r2SCAN on HSE06 geometries predicts that the Sc_Al–V_N pair in wurtzite aluminum nitride in P63mc (charge +2, spin 1/2, about Cs symmetry, nucleus: Al with 3 N at 1.82 to 1.84 Å, 3.43 Å from the atom with the most spin) has an aluminum-27 nuclear quadrupole coupling eQV_zz/h of 24.6 MHz and a Voronoi atomic spin population ρ of 0.053 electrons.